Calculated properties

compound  system  functional  remark  result
aqueous-phase Si–Si bond scission in the Si(SiH₃)F₂-SiH₃ cluster model of Si through acid hydrolysis by H₃O⁺  3 additional explicit waters, etchant concentration 1 mol/L, associative mechanism, alternative to the lowest-energy path located  LC-ωPBE-D3(BJ)/SMD//B3LYP-D4  this method missed its lab check; probably too high, as the hydronium must stay beside the bond  Gibbs energy barrier at 25 °C (largest rise from the reactants or any minimum reached first) 164.7 kJ/mol
the aqueous cleavage of the Sn-O bond of Sn(OH)3-OSn(OH)2CH3 (a cluster model of a tin-oxo resist) by H3PO4  3 further explicit waters, etchant at 1 mol/L, a path on which the metal first binds the new group  PBE0-D3(BJ)/SMD//B3LYP-D4  this method missed its lab check; rough, as its top isn't a saddle; the metal has fewer neighbors than in many solids, so may react far more easily than its film; the metal may hold too few waters; ωB97M-V's barriers on metals are below measured ones; forms with a further bridge, which can be much lower, were left out  Gibbs energy barrier at 25 °C (largest rise from the reactants or any minimum reached first) 45.6 kJ/mol; log10 of the Eyring rate per bond in s⁻¹ (25 °C, 1 mol/L of etchant) 4.8